Calculated properties

DFT (LDA) predicts that rutile TiO2:Ga (3 Ga_Ti + 1 Ga_i per 16 f.u.) (lowest in energy of the arrangements tried, relaxed to σij = 0, P1 space group, indexed on the ideal rutile cell with a ≤ b) (remark: not checked against measurements; the rutile cell can't hold a distortion that may lower it; undoped rutile TiO2 comes out much too soft; includes local shifts around the defects) has a site-averaged Ti polar displacement δa of 0.012 Å, a mean polar off-centring of titanium along the b axis of 0.007 Å, a c component of the average Ti polar displacement of 0.014 Å and an ionic polarisation using formal charges of 2.9 μC/cm2.
LAK on r²SCAN geometries gives an O atom (bonded to 2 In and 2 Zn; 3.83 Å from the defect) at an O vacancy (charge 0; the missing O was bonded to 1 In, 1 Ga and 1 Zn; nearest metals Ga at 1.6 Å, In at 2.4 Å, Zn at 2.5 Å, Zn at 2.8 Å and In at 3.0 Å) in amorphous InGaZnO4 (cooled at 270 K/ps) (remark: such values missed their lab check; a learned potential made the glass; it may ionize in a larger cell) a ¹⁷O QCC (C_Q) of 2.25 MHz.
r²SCAN+rVV10 gives polar orthorhombic ZrO2 doped with 6.25% Sc (cation-site basis) with both compensating (1.56%) and uncompensated (1.56%) vacancies on the O sites (cell and ions relaxed to zero stress, single Zr30Sc2O62 SQS cell) an average Bader charge of Sc of 2.11 e, an average Bader charge of Zr of 2.65 e and an average Bader charge of O of -1.35 e.
LAK on r²SCAN geometries gives a Ga atom (bonded to 4 O; 3.69 Å from the defect) at an O vacancy holding two H (charge 0; as two H on metals; the missing O was bonded to 1 In and 3 Ga; nearest metals Ga at 2.1 Å, Ga at 2.1 Å, In at 2.3 Å, Ga at 2.8 Å and In at 3.5 Å) in amorphous oxide of In and Ga in the atomic ratio 1:5 (remark: such values missed their lab check; a learned potential made the glass) a ⁷¹Ga quadrupolar coupling constant C_Q of 31.0 MHz.
ωB97M-V/C-PCM//B3LYP-D4 gives the Si–H bond-breaking reaction between the F⁻ anion and SiH3-H with water as solvent (3 additional explicit H₂O, etchant at 1 mol L⁻¹, associative reaction path) (remark: this method missed its lab check; the change with temperature is unreliable) a lg(k/s⁻¹) per bond from Eyring theory at 80 °C and c(etchant) = 1 mol/L of -3.4.
r²SCAN+rVV10 predicts that a shorted capacitor of polar (Pca21) Hf0.5Zr0.5O2 (111) between Ru(0001) electrodes (6 cation planes thick, ordered alloy, hcp Ru strained to fit the film, abrupt single-domain model, polarization counted from cubic fluorite, with 1/2 F added for each outermost cation at its top interface, polarized toward the top interface) (remark: not checked against measurements; includes any change in the interface's reconstruction) has an energy change from the stoichiometric interface (relative to F2 at 0 K, uncorrected) of -4.01 eV per F added.
rev-vdW-DF2 predicts that atomic P on the Si-terminated MnP-type RhSi(011) surface (axes b < a < c, 1.3 P atoms/nm², most stable site) has a signed vertical distance of P above the clean slab's top atoms of 1.40 Å, a r(P–nearest Si) of 2.25 Å, a r(P–nearest Rh) of 2.49 Å and a Bader net atomic charge Q(P) of -0.64 e.
B3LYP-D4/C-PCM gives the aqueous cleavage of the Si-O bond of SiF-O at a corner of the cage Si4O6, whose other corners bear H (a cluster model of SiO2) by HF2⁻ (3 additional explicit H₂O, etchant at 1 mol L⁻¹, associative reaction path) (remark: this method missed its lab check) a Gibbs energy change at 25 °C on going from the structure at the foot of the ωB97M-V barrier to the one at its top of 28.0 kJ mol⁻¹.